Relaxed structures from a DFT study of interstitial H near the interface of HfO2 on Ge(001)

They can include metastable forms and reference structures, such as a clean host or a free molecule. Learned potentials proposed many of the starting structures, and made any amorphous part.

A periodic cell (Ge88H5Hf37O86, charge -1), relaxed in r2SCAN:
216
Lattice="11.3521 0 0 0 11.3521 0 -0.0988 -0.4446 27.7928" pbc="T T T"
Ge 7.956 5.377 0.305
Ge 0.505 2.502 0.442
Ge 10.964 8.823 0.419
Ge 2.702 0.005 0.648
Ge 3.426 5.073 0.57
Ge 5.934 8.273 0.589
Ge 8.716 0.126 0.67
Ge 5.138 3.239 0.705
H 7.3 7.557 0.691
Ge 9.631 7.023 1.538
Ge 6.978 10.101 1.806
Ge 1.514 4.229 1.874
Ge 4.274 7.012 1.865
Ge 1.256 9.889 1.941
Ge 4.152 1.435 1.985
Ge 10.134 1.514 2.002
Ge 6.936 4.122 2.084
Ge 11.237 5.693 3.062
Ge 2.769 8.433 3.231
Ge 8.412 8.526 3.169
Ge 5.621 0.061 3.329
Ge 2.745 2.792 3.436
Ge 8.532 2.807 3.367
Ge 5.632 5.682 3.436
Ge -0.009 -0.031 3.457
Ge 1.327 7.018 4.626
Ge 9.93 4.312 4.697
Ge 7.072 7.143 4.743
Ge 4.201 9.899 4.681
Ge 9.838 9.86 4.712
Ge 7.085 1.381 4.765
Ge 4.206 4.217 4.791
Ge 1.386 1.39 4.873
Ge 2.744 5.638 6.119
Ge 8.493 5.707 6.143
Ge 11.301 8.447 6.091
Ge 2.835 -0.056 6.196
Ge 8.459 -0.067 6.161
Ge 5.664 2.811 6.167
Ge 11.291 2.852 6.185
Ge 5.616 8.511 6.154
Ge 4.168 7.059 7.534
Ge 1.363 9.858 7.541
Ge 4.27 1.38 7.603
Ge 9.861 1.389 7.565
Ge 1.385 4.249 7.606
Ge 7.069 4.251 7.557
Ge 9.916 7.08 7.598
Ge 7.051 9.902 7.602
Ge 11.297 -0.06 8.947
Ge 5.669 -0.039 9.038
Ge 2.83 2.814 8.992
Ge 8.473 2.83 8.989
Ge 5.601 5.644 8.952
Ge 11.315 5.654 9.025
Ge 2.756 8.444 8.981
Ge 8.503 8.512 9.021
Ge 1.374 1.358 10.326
Ge 7.041 7.056 10.341
Ge 7.097 1.404 10.436
Ge 9.927 4.201 10.426
Ge 4.197 9.855 10.364
Ge 4.222 4.245 10.451
Ge 1.341 7.08 10.478
Ge 9.931 9.928 10.492
Ge 2.761 -0.07 11.725
Ge 0.006 2.723 11.809
Ge 5.659 2.792 11.843
Ge 8.482 5.679 11.753
Ge 5.61 8.43 11.765
Ge 8.572 0.069 11.908
Ge 2.715 5.61 11.875
Ge -0.021 8.511 11.984
Ge 4.117 1.363 13.129
Ge 7.037 9.95 13.092
Ge 7.245 4.122 13.185
Ge 4.168 7.017 13.229
Ge 1.301 4.169 13.298
Ge 9.867 7.018 13.323
Ge 1.456 9.988 13.365
Ge 10.054 1.397 13.452
Ge 5.841 5.677 14.33
Ge 5.481 -0.132 14.441
Ge 10.803 5.138 14.536
Ge 8.175 8.364 14.531
Ge 2.649 2.596 14.638
Ge 9.114 3.333 14.642
Ge 3.176 8.781 14.614
O 6.738 7.249 14.739
Ge 0.305 0.176 14.98
O 4.4 10.013 15.255
H 6.268 0.595 15.546
O 1.564 1.408 15.597
O 3.828 3.134 15.761
H 11.253 5.429 15.955
O 5.793 5.262 16.052
O 2.589 8.48 16.209
O 2.981 5.698 16.267
O 8.085 8.778 16.256
O 8.758 3.026 16.352
O 10.904 10.897 16.421
O 8.44 5.921 16.704
Hf 6.589 7.119 16.899
O 0.005 7.968 17.077
O 4.91 7.987 17.284
O 4.275 0.605 17.379
Hf 4.044 4.432 17.374
Hf 1.857 6.926 17.41
O 8.119 0.542 17.51
O 5.837 3.012 17.463
Hf 7.531 4.176 17.536
O 2.091 10.599 17.533
Hf 4.064 9.78 17.568
O 6.135 10.292 17.848
Hf 2.37 1.218 17.879
O 2.277 3.274 17.877
O 0.283 5.669 17.892
Hf 6.191 1.085 17.95
Hf 0.267 9.752 18.095
Hf 8.173 9.872 18.093
Hf 9.844 6.774 18.207
O 5.905 5.593 18.401
O 7.629 7.714 18.546
Hf 9.725 1.592 18.551
O 0.462 1.208 18.657
O 2.86 5.622 18.785
O 10.493 3.535 18.92
O 1.936 8.315 18.905
O 9.851 8.702 18.904
O 8.048 2.728 19.031
O 8.385 5.25 19.025
O 9.825 10.966 19.012
Hf 1.004 4.221 19.14
O 4.046 9.863 19.61
O 4.239 3.67 19.796
O 5.75 0.854 19.859
O 2.83 1.042 19.851
Hf 6.84 6.427 19.979
O 7.642 10.09 20.042
O 0.733 10.25 20.045
O 10.268 6.29 20.122
Hf 9.162 4.021 20.512
O 5.956 8.105 20.584
O 10.081 1.664 20.686
O 1.255 2.889 20.728
Hf 0.9 0.864 20.824
Hf 3.453 5.393 20.752
Hf 2.433 9.08 20.765
Hf 5.741 10.179 20.76
Hf 4.431 2.026 20.852
O 1.336 5.412 20.871
Hf 9.449 10.146 20.957
O 3.353 7.305 21.32
O 7.883 5.396 21.387
O 5.392 5.726 21.476
O 10.541 4.39 21.937
Hf 10.968 6.633 21.947
O 9.407 8.39 21.923
O 8.161 2.999 22.106
O 0.846 8.316 22.101
O 4.12 9.478 22.118
O 1.966 10.826 22.108
O 10.801 -0.269 22.248
O 8.283 0.006 22.234
O 5.428 0.243 22.307
O 5.401 3.031 22.395
O 3.116 4.306 22.416
O 3.243 1.683 22.463
Hf 1.076 3.923 22.503
Hf 5.13 7.668 22.467
Hf 9.571 1.656 22.723
Hf 6.738 4.452 22.778
O 6.702 9.173 22.756
O 0.347 1.987 23.107
Hf 3.632 -0.18 23.373
O 6.794 6.642 23.426
O 0.889 5.796 23.46
O 9.629 6.381 23.496
Hf 0.592 9.823 23.455
Hf 8.354 8.053 23.721
Hf 6.82 -0.255 23.822
Hf 3.902 3.115 23.882
O 4.56 7.4 24.39
O 10.307 9.015 24.444
O 2.393 9.809 24.403
O 8.888 0.748 24.503
O 9.641 3.137 24.453
O 1.875 3.632 24.516
O 5.023 4.661 24.473
O 6.476 1.6 24.744
O 7.484 4.343 24.681
O 4.998 10.361 24.682
O 3.041 1.329 24.893
O 0.121 -0.066 25.017
O 7.907 9.701 24.968
Hf 1.082 1.747 25.075
Hf 9.431 5.197 25.104
Hf 1.549 5.706 25.389
Hf 6.085 6.173 25.384
Hf 8.099 2.391 25.56
O 8.146 6.779 25.566
Hf 3.716 8.821 25.633
Hf 9.633 10.554 25.591
O 2.219 7.483 25.849
O 11.107 5.595 26.107
O 0.01 2.51 26.599
O 2.838 4.805 26.713
O 5.384 7.822 26.672
O 8.455 0.611 26.949
O 8.734 3.91 26.936
H 0.179 8.064 26.878
H 5.526 2.352 27.105
O 6.368 5.295 27.206
O 3.456 9.905 27.321
O 1.549 0.778 27.606
O 9.768 9.802 27.6

A periodic cell (Ge88H5Hf37O86, charge -1), relaxed in r2SCAN:
216
Lattice="11.3521 0 0 0 11.3521 0 -0.0988 -0.4446 27.7928" pbc="T T T"
Ge 0.161 8.293 0.053
Ge 8.506 0.343 0.539
Ge 0.411 2.482 0.499
Ge 8.262 5.59 0.517
H 1.27 7.223 0.474
Ge 5.885 8.012 0.507
Ge 2.623 11.337 0.635
Ge 5.122 3.247 0.7
Ge 3.344 5.037 0.716
Ge 9.975 7.095 1.65
Ge 7.083 9.92 1.683
Ge 1.183 9.752 1.848
Ge 4.186 1.357 1.926
Ge 10.052 1.443 2.012
Ge 1.478 4.129 1.977
Ge 6.988 4.139 1.99
Ge 4.228 6.947 1.967
Ge 8.527 8.466 3.15
Ge 11.255 5.601 3.187
Ge 2.778 8.49 3.246
Ge 5.647 11.232 3.229
Ge 2.798 2.688 3.448
Ge 8.528 2.804 3.359
Ge 5.69 5.628 3.44
Ge 0.001 11.244 3.382
Ge 1.384 6.985 4.63
Ge 7.094 1.286 4.674
Ge 7.135 7.103 4.725
Ge 4.241 9.837 4.712
Ge 9.881 9.827 4.715
Ge 1.386 1.295 4.844
Ge 4.246 4.156 4.782
Ge 9.94 4.23 4.765
Ge 5.692 2.715 6.128
Ge 2.791 5.595 6.114
Ge -0.021 8.392 6.09
Ge 8.482 11.247 6.136
Ge 11.321 2.761 6.195
Ge 8.514 5.657 6.16
Ge 5.674 8.454 6.155
Ge 2.848 11.236 6.191
Ge 7.089 4.174 7.537
Ge 4.214 7.009 7.537
Ge 1.387 9.796 7.545
Ge 4.281 1.325 7.588
Ge 9.888 1.319 7.576
Ge 1.418 4.191 7.582
Ge 9.942 7.032 7.6
Ge 7.092 9.855 7.591
Ge 5.629 5.572 8.943
Ge -0.03 -0.129 8.958
Ge 5.687 -0.095 9.013
Ge 2.853 2.764 8.985
Ge 8.502 2.779 8.986
Ge -0.003 5.595 9.004
Ge 2.788 8.393 8.985
Ge 8.532 8.466 9.019
Ge 1.4 1.308 10.325
Ge 7.065 6.998 10.328
Ge 7.105 1.35 10.411
Ge 4.24 4.194 10.449
Ge 9.963 4.158 10.419
Ge 4.221 9.819 10.365
Ge 1.364 7.017 10.466
Ge 9.95 9.867 10.497
Ge 2.799 -0.095 11.743
Ge 8.527 5.647 11.746
Ge 0.026 2.668 11.811
Ge 5.683 2.745 11.832
Ge 5.62 8.367 11.751
Ge 8.569 0.017 11.878
Ge 2.738 5.559 11.873
Ge 0.001 8.443 11.97
Ge 7.042 9.895 13.063
Ge 4.156 1.346 13.172
Ge 7.29 4.07 13.151
Ge 4.188 6.96 13.236
Ge 1.321 4.126 13.303
Ge 9.893 6.978 13.347
Ge 1.485 9.909 13.329
Ge 10.036 1.335 13.419
Ge 5.89 5.616 14.303
Ge 5.497 -0.203 14.439
Ge 10.819 5.082 14.546
Ge 8.181 8.341 14.529
Ge 9.129 3.275 14.637
Ge 3.176 8.716 14.633
Ge 2.617 2.529 14.683
O 6.753 7.203 14.707
Ge 0.26 0.062 14.881
O 4.38 9.974 15.252
O 1.468 1.324 15.526
H 6.302 0.465 15.572
O 5.843 5.181 16.026
H 11.269 5.348 15.969
O 3.491 2.829 16.155
O 2.563 8.444 16.236
O 7.973 8.79 16.244
O 10.878 10.759 16.311
O 8.736 2.997 16.361
O 2.987 5.619 16.393
O 8.445 5.915 16.688
Hf 6.549 7.098 16.854
O -0.012 7.894 17.026
O 4.92 8.028 17.218
O 4.283 0.522 17.328
Hf 1.81 6.892 17.445
O 8.044 0.499 17.47
O 5.756 3.008 17.509
Hf 7.472 4.165 17.482
O 2.05 10.64 17.549
Hf 3.951 4.381 17.582
Hf 3.988 9.785 17.571
Hf 2.387 1.311 17.689
Hf 6.162 1.073 17.94
O 0.232 5.64 17.943
Hf 0.217 9.703 18.021
O 2.158 3.327 18.14
Hf 8.139 9.814 18.12
Hf 9.797 6.707 18.201
O 6.08 10.257 18.151
O 5.804 5.595 18.378
Hf 9.694 1.565 18.482
O 7.576 7.69 18.524
O 0.464 1.204 18.558
O 9.823 8.617 18.826
O 9.834 10.901 18.787
O 2.76 5.668 18.935
O 1.854 8.333 18.896
O 8.009 2.706 18.998
O 10.437 3.472 18.991
O 8.299 5.239 18.986
Hf 0.873 4.285 19.327
O 3.944 9.883 19.59
O 2.85 1.12 19.74
O 5.73 0.946 19.846
O 4.218 3.757 19.868
Hf 6.75 6.428 19.93
O 0.517 10.204 20.067
O 7.74 10.192 20.095
O 10.223 6.113 20.196
Hf 9.039 4 20.489
O 5.918 8.142 20.489
Hf 0.966 0.857 20.625
O 10.04 1.354 20.584
Hf 5.754 10.229 20.607
Hf 2.405 9.093 20.746
O 1.228 2.863 20.846
Hf 4.407 2.065 20.878
Hf 3.391 5.418 20.892
Hf 9.587 10.425 20.893
O 1.228 5.438 21.078
O 7.818 5.43 21.348
O 3.329 7.354 21.331
O 5.352 5.793 21.52
O 9.512 8.581 21.812
O 10.434 3.882 21.941
Hf 10.974 6.707 21.955
O 4.143 9.545 22.046
O 1.999 10.842 21.971
O 8.037 3.008 22.085
O 0.883 8.292 22.134
O 5.417 0.335 22.212
O 8.355 0.143 22.335
O 10.875 -0.116 22.364
O 5.32 3.162 22.43
Hf 5.145 7.785 22.408
O 3.207 1.752 22.48
O 3.031 4.393 22.58
O 6.714 9.288 22.596
Hf 1.018 3.838 22.668
Hf 9.641 1.823 22.79
Hf 6.74 4.503 22.769
Hf 3.65 -0.128 23.307
O 9.48 6.455 23.339
O 6.793 6.785 23.43
Hf 0.616 9.889 23.415
O 0.32 2.047 23.458
Hf 8.376 8.258 23.484
O 0.501 5.609 23.616
Hf 6.816 -0.113 23.736
Hf 3.903 3.142 23.981
O 4.572 7.46 24.318
O 10.318 9.03 24.323
O 2.429 9.877 24.302
O 9.534 3.314 24.453
O 6.473 1.76 24.633
O 5.019 10.41 24.598
O 8.98 0.942 24.668
O 1.925 3.645 24.683
O 7.427 4.63 24.699
O 4.941 4.728 24.715
O 7.911 9.822 24.806
O 3.146 1.353 24.916
Hf 9.523 5.245 24.988
O 0.252 -0.125 25.071
Hf 1.168 1.69 25.298
Hf 6.028 6.31 25.293
Hf 1.501 5.681 25.5
O 8.225 7.076 25.498
Hf 9.696 10.575 25.462
Hf 8.005 2.514 25.65
O 2.201 7.491 25.631
Hf 3.668 8.878 25.572
O 11.032 5.685 26.199
H 8.45 7.57 26.296
O 5.231 7.823 26.635
O -0.093 2.523 26.653
O 8.639 4.246 26.854
O 2.726 4.903 26.882
H 5.412 2.493 27.033
O 7.93 1.207 27.215
O 3.346 9.944 27.219
O 9.479 10.223 27.359
O 1.55 0.857 27.571
O 6.77 6.154 27.576

A periodic cell (Ge88H5Hf37O86, charge -1), relaxed in r2SCAN:
216
Lattice="11.3521 0 0 0 11.3521 0 -0.0988 -0.4446 27.7928" pbc="T T T"
Ge 8.574 0.413 0.131
Ge 0.074 8.268 0.16
Ge 0.379 2.49 0.521
Ge 8.202 5.591 0.53
Ge 5.947 8.091 0.527
Ge 2.609 0.006 0.65
Ge 5.066 3.274 0.671
Ge 3.315 5.079 0.753
Ge 7.225 10.033 1.593
Ge 9.907 7.041 1.719
Ge 9.957 1.349 1.906
Ge 4.18 1.378 1.927
Ge 4.241 7.002 1.942
Ge 1.12 9.832 1.874
Ge 1.469 4.128 1.993
Ge 6.938 4.127 1.977
Ge 11.262 5.59 3.215
Ge 2.729 8.485 3.213
Ge 8.505 8.513 3.151
Ge 5.68 11.234 3.163
Ge 8.506 2.77 3.285
Ge 11.302 -0.039 3.401
Ge 5.668 5.65 3.424
Ge 2.793 2.7 3.46
Ge 1.365 7.002 4.643
Ge 4.211 9.879 4.645
Ge 7.076 1.297 4.651
Ge 9.88 4.217 4.726
Ge 7.108 7.129 4.709
Ge 9.873 9.846 4.722
Ge 4.237 4.18 4.779
Ge 1.358 1.334 4.851
Ge 8.459 -0.087 6.126
Ge 5.685 2.73 6.114
Ge 2.778 5.61 6.114
Ge 8.488 5.672 6.137
Ge 11.316 8.413 6.097
Ge 5.627 8.482 6.117
Ge 2.828 -0.096 6.168
Ge 11.288 2.799 6.187
Ge 7.075 4.189 7.528
Ge 4.198 7.032 7.527
Ge 1.381 9.816 7.54
Ge 4.264 1.343 7.57
Ge 9.866 1.339 7.565
Ge 1.391 4.216 7.578
Ge 9.92 7.04 7.587
Ge 7.057 9.875 7.568
Ge 11.31 -0.106 8.945
Ge 5.615 5.592 8.931
Ge 5.666 -0.076 9.004
Ge 2.833 2.78 8.968
Ge 8.488 2.797 8.982
Ge -0.022 5.617 9.005
Ge 2.776 8.41 8.983
Ge 8.504 8.483 8.994
Ge 1.389 1.322 10.319
Ge 7.05 7.018 10.316
Ge 7.09 1.365 10.404
Ge 4.221 4.211 10.434
Ge 9.951 4.172 10.418
Ge 4.21 9.834 10.363
Ge 1.35 7.035 10.466
Ge 9.933 9.882 10.477
Ge 2.787 -0.082 11.74
Ge 8.513 5.67 11.733
Ge 5.612 8.384 11.749
Ge 0.02 2.68 11.809
Ge 5.664 2.761 11.818
Ge 8.559 0.029 11.87
Ge 2.726 5.574 11.872
Ge -0.014 8.464 11.964
Ge 7.27 4.091 13.127
Ge 7.036 9.909 13.065
Ge 4.147 1.358 13.167
Ge 4.182 6.977 13.234
Ge 1.314 4.136 13.305
Ge 9.882 6.994 13.338
Ge 1.476 9.925 13.332
Ge 10.031 1.343 13.416
Ge 5.882 5.631 14.303
Ge 5.495 -0.184 14.441
Ge 10.801 5.092 14.534
Ge 8.178 8.358 14.534
Ge 9.105 3.289 14.604
Ge 3.177 8.735 14.636
Ge 2.614 2.536 14.685
O 6.755 7.212 14.712
Ge 0.257 0.072 14.896
O 4.384 9.989 15.26
O 1.475 1.326 15.538
H 6.301 0.486 15.573
O 5.843 5.185 16.025
H 11.249 5.356 15.957
O 3.517 2.824 16.143
O 2.583 8.446 16.242
O 8.691 3.009 16.314
O 7.983 8.798 16.254
O 10.896 10.757 16.331
O 2.998 5.613 16.375
O 8.456 5.922 16.692
Hf 6.568 7.098 16.856
O 0.012 7.891 17.034
O 4.939 8.03 17.233
O 4.312 0.521 17.353
Hf 1.837 6.889 17.441
O 8.076 0.487 17.501
O 5.769 3.003 17.517
Hf 7.483 4.162 17.485
Hf 3.974 4.38 17.563
Hf 4.014 9.784 17.59
O 2.074 10.632 17.565
Hf 2.414 1.3 17.701
O 0.258 5.626 17.928
Hf 6.196 1.076 17.967
Hf 0.239 9.691 18.036
O 2.186 3.316 18.131
Hf 8.161 9.801 18.148
Hf 9.823 6.689 18.203
O 6.105 10.258 18.183
O 5.832 5.592 18.376
Hf 9.717 1.535 18.532
O 7.588 7.695 18.532
O 0.486 1.188 18.575
O 9.847 8.59 18.844
O 9.86 10.87 18.825
O 2.798 5.664 18.915
O 1.878 8.322 18.908
O 8.026 2.7 18.996
O 10.457 3.455 18.992
O 8.327 5.233 18.985
Hf 0.894 4.27 19.307
O 3.969 9.88 19.612
O 2.87 1.114 19.753
O 5.752 0.946 19.872
O 4.236 3.747 19.865
Hf 6.773 6.428 19.931
O 0.549 10.189 20.085
O 7.764 10.188 20.132
O 10.26 6.082 20.193
Hf 9.073 3.998 20.495
O 5.948 8.144 20.52
Hf 0.975 0.845 20.638
O 10.062 1.342 20.607
Hf 5.775 10.224 20.632
O 1.246 2.849 20.846
Hf 2.424 9.089 20.76
Hf 4.42 2.07 20.883
Hf 3.404 5.407 20.878
Hf 9.612 10.384 20.938
O 1.26 5.413 21.036
O 7.853 5.435 21.337
O 3.344 7.344 21.34
O 5.369 5.776 21.489
O 9.526 8.541 21.845
Hf 11.007 6.715 21.95
O 10.459 3.865 21.965
O 2.027 10.848 21.992
O 8.057 3.006 22.072
O 0.911 8.316 22.149
O 4.163 9.539 22.079
O 5.455 0.313 22.245
O 10.904 -0.125 22.386
O 8.39 0.148 22.372
Hf 5.152 7.761 22.418
O 3.226 1.75 22.486
O 5.338 3.165 22.451
Hf 1.043 3.826 22.65
O 3.063 4.371 22.573
Hf 6.761 4.505 22.741
O 6.733 9.254 22.674
Hf 9.642 1.839 22.864
Hf 3.667 -0.103 23.295
O 9.542 6.381 23.328
O 6.763 6.72 23.398
Hf 0.637 9.893 23.445
O 0.324 2.044 23.5
O 0.68 5.675 23.519
Hf 8.385 8.153 23.563
Hf 6.899 -0.127 23.756
Hf 3.94 3.158 24.008
O 10.36 8.988 24.316
O 2.461 9.904 24.343
O 4.571 7.489 24.35
O 9.466 3.301 24.463
O 6.421 1.718 24.628
O 1.928 3.646 24.704
O 7.33 4.55 24.705
O 5.049 10.433 24.657
O 8.922 0.867 24.786
O 4.859 4.751 24.829
O 3.143 1.358 24.925
O 7.955 9.77 24.852
Hf 9.377 5.295 25.063
O 0.201 -0.157 25.152
Hf 1.164 1.666 25.334
Hf 6.083 6.325 25.333
Hf 1.491 5.596 25.43
O 8.199 6.992 25.461
Hf 3.869 9.032 25.56
Hf 9.701 10.435 25.582
Hf 7.927 2.525 25.651
O 2.198 7.556 25.676
O 11.046 5.661 26.097
H 1.623 7.849 26.425
O 5.297 7.894 26.644
H 9.315 8.08 26.623
O -0.054 2.572 26.665
O 8.606 4.286 26.862
H 5.287 2.539 26.989
O 2.586 5.032 26.974
O 9.875 8.778 27.047
O 3.322 9.939 27.236
O 7.728 1.53 27.399
O 1.529 0.858 27.576
O 6.716 6.147 27.613

A periodic cell (Ge88H5Hf37O86, charge -1), relaxed in r2SCAN:
216
Lattice="11.3521 0 0 0 11.3521 0 -0.0988 -0.4446 27.7928" pbc="T T T"
Ge 0.557 7.862 0.348
Ge 8.514 0.356 0.544
Ge 0.441 2.518 0.542
Ge 8.212 5.591 0.544
Ge 5.893 8.02 0.515
Ge 2.618 0.003 0.627
Ge 5.113 3.262 0.721
Ge 3.344 5.059 0.741
Ge 9.955 7.065 1.673
Ge 7.1 9.921 1.678
Ge 1.199 9.752 1.837
Ge 4.178 1.366 1.937
Ge 10.042 1.471 2.017
Ge 6.971 4.14 2.03
Ge 1.493 4.153 2.028
Ge 4.225 6.977 1.978
Ge 11.235 5.593 3.231
Ge 8.52 8.469 3.161
Ge 5.651 11.23 3.221
Ge 2.776 8.501 3.272
Ge 8.521 2.81 3.385
Ge 11.337 11.247 3.368
Ge 2.805 2.691 3.476
Ge 5.673 5.641 3.457
Ge 1.378 6.99 4.648
Ge 7.085 1.285 4.684
Ge 7.126 7.109 4.738
Ge 9.878 9.829 4.719
Ge 4.242 9.853 4.721
Ge 1.376 1.29 4.845
Ge 4.246 4.164 4.804
Ge 9.925 4.227 4.799
Ge 5.692 2.719 6.141
Ge 2.785 5.599 6.13
Ge 11.327 8.4 6.101
Ge 8.477 11.248 6.141
Ge 11.316 2.758 6.207
Ge 8.503 5.665 6.18
Ge 5.663 8.46 6.165
Ge 2.843 11.244 6.2
Ge 4.207 7.014 7.548
Ge 4.275 1.334 7.596
Ge 9.879 1.32 7.585
Ge 1.41 4.194 7.592
Ge 7.083 4.178 7.551
Ge 9.936 7.041 7.61
Ge 1.384 9.802 7.554
Ge 7.084 9.862 7.598
Ge 5.68 -0.088 9.02
Ge 11.318 -0.123 8.964
Ge 2.847 2.77 8.992
Ge 8.498 2.784 8.995
Ge -0.01 5.6 9.012
Ge 5.623 5.578 8.951
Ge 2.781 8.397 8.995
Ge 8.525 8.474 9.025
Ge 1.395 1.313 10.331
Ge 7.061 7.006 10.331
Ge 7.099 1.356 10.417
Ge 9.958 4.162 10.428
Ge 4.215 9.823 10.37
Ge 4.232 4.2 10.453
Ge 1.357 7.022 10.474
Ge 9.946 9.872 10.501
Ge 2.792 -0.092 11.747
Ge 8.521 5.656 11.748
Ge 0.024 2.672 11.818
Ge 5.675 2.751 11.833
Ge 5.618 8.375 11.753
Ge 8.566 0.023 11.881
Ge 2.731 5.564 11.878
Ge -0.005 8.449 11.977
Ge 7.28 4.079 13.145
Ge 7.041 9.901 13.064
Ge 4.15 1.35 13.171
Ge 4.184 6.968 13.232
Ge 1.316 4.133 13.308
Ge 1.476 9.918 13.338
Ge 10.032 1.339 13.424
Ge 9.888 6.985 13.352
Ge 5.883 5.625 14.3
Ge 5.498 -0.192 14.438
Ge 10.808 5.085 14.547
Ge 8.179 8.351 14.532
Ge 9.116 3.281 14.624
Ge 3.179 8.726 14.626
Ge 2.611 2.531 14.68
O 6.753 7.209 14.703
Ge 0.251 0.068 14.9
O 4.387 9.979 15.247
O 1.466 1.329 15.531
H 6.307 0.475 15.569
O 5.829 5.188 16.019
H 11.259 5.343 15.971
O 3.515 2.828 16.133
O 2.577 8.447 16.229
O 7.973 8.801 16.245
O 8.715 3.001 16.338
O 10.871 10.768 16.333
O 2.983 5.615 16.359
O 8.447 5.918 16.678
Hf 6.558 7.101 16.848
O 0.002 7.896 17.015
O 4.926 8.026 17.221
O 4.29 0.521 17.328
Hf 1.821 6.892 17.426
O 8.061 0.495 17.488
O 5.767 3.005 17.495
Hf 7.48 4.164 17.485
Hf 3.964 4.381 17.548
O 2.053 10.636 17.538
Hf 3.994 9.782 17.566
Hf 2.393 1.301 17.695
Hf 6.173 1.073 17.937
O 0.245 5.635 17.929
Hf 0.223 9.699 18.034
O 2.166 3.321 18.11
Hf 8.152 9.813 18.139
Hf 9.813 6.703 18.189
O 6.087 10.258 18.159
O 5.83 5.592 18.366
Hf 9.7 1.554 18.519
O 7.585 7.699 18.516
O 0.466 1.198 18.568
O 9.834 8.61 18.812
O 9.835 10.895 18.846
O 2.782 5.667 18.896
O 1.862 8.327 18.888
O 8.019 2.716 18.996
O 10.45 3.473 18.984
O 8.325 5.245 18.977
Hf 0.89 4.272 19.303
O 3.943 9.888 19.582
O 2.846 1.117 19.738
O 5.731 0.951 19.841
O 4.219 3.746 19.828
Hf 6.771 6.436 19.918
O 0.549 10.201 20.067
O 7.735 10.182 20.116
O 10.243 6.129 20.185
Hf 9.074 4.021 20.49
O 5.931 8.149 20.487
Hf 0.955 0.855 20.637
O 10.051 1.388 20.613
Hf 5.745 10.229 20.596
Hf 2.405 9.095 20.742
O 1.227 2.864 20.848
Hf 3.399 5.416 20.85
Hf 4.401 2.069 20.858
O 1.25 5.437 21.035
Hf 9.564 10.409 20.955
O 7.843 5.443 21.33
O 3.331 7.347 21.323
O 5.359 5.777 21.459
Hf 11.008 6.71 21.949
O 9.512 8.573 21.87
O 10.457 3.962 21.964
O 4.146 9.54 22.041
O 2.004 10.846 21.978
O 8.059 3.027 22.067
O 0.892 8.316 22.123
O 5.431 0.31 22.208
O 8.361 0.154 22.349
O 10.887 -0.105 22.381
O 5.343 3.151 22.402
Hf 5.146 7.767 22.387
O 3.226 1.738 22.473
O 3.068 4.359 22.522
O 6.721 9.253 22.649
Hf 1.042 3.872 22.655
Hf 6.73 4.518 22.724
Hf 9.629 1.854 22.826
Hf 3.653 -0.131 23.289
O 6.768 6.718 23.349
O 9.552 6.407 23.355
Hf 0.623 9.889 23.427
O 0.306 2.102 23.491
O 0.697 5.719 23.569
Hf 8.36 8.181 23.58
Hf 6.823 -0.153 23.735
Hf 3.941 3.142 23.963
O 4.626 7.515 24.321
O 2.431 9.885 24.314
O 10.36 9.009 24.369
O 9.442 3.323 24.465
O 6.418 1.722 24.625
O 5.013 10.412 24.612
O 8.957 0.931 24.691
O 1.974 3.664 24.656
O 7.335 4.552 24.695
O 4.885 4.761 24.708
O 7.926 9.808 24.829
O 3.135 1.353 24.911
Hf 9.279 5.307 25.024
O 0.249 -0.083 25.08
Hf 1.19 1.708 25.302
Hf 6.07 6.342 25.297
Hf 1.643 5.684 25.431
O 8.122 6.967 25.43
Hf 9.703 10.558 25.476
Hf 7.936 2.485 25.645
O 2.262 7.494 25.629
Hf 3.724 8.924 25.568
O 11.081 5.262 26.152
H 11.122 4.332 26.535
O 0.013 2.696 26.704
O 5.234 7.836 26.653
O 8.584 4.226 26.888
O 2.714 4.872 26.897
H 5.406 2.52 27.051
H 10.983 8.213 27.082
O 7.881 1.2 27.23
O 3.358 9.983 27.215
O 9.56 10.302 27.388
O 1.521 0.873 27.569
O 6.708 6.114 27.622
